First-principles data

Zn4Hg4S4Te3Se [P3m1] was studied in HSE06 (remark: doubtful: it includes the strain energy of another functional's geometry), where its formation energy referenced to the P3m1 phases of ZnHgSSe and ZnHgSTe equals 1.530 meV atom⁻¹.